formula; symmetry; system; functional; result
As2 F12 S4; P-1; -; r2SCAN+D4; "crystal density 2.75 g/cm^3; energy above the convex hull of competing phases 4 meV per atom"
Ni11 Zr9; I4; spin-restricted; r2SCAN meta-GGA; ΔEf -0.41 eV/atom
Mn1 S4 Zn3; P3m1; -; r2SCAN meta-GGA; "shear modulus 29 GPa; modulus of elasticity 78 GPa"
B2 Si1 V5; I4/mcm; -; GGA-PBE; bulk elastic modulus 224 GPa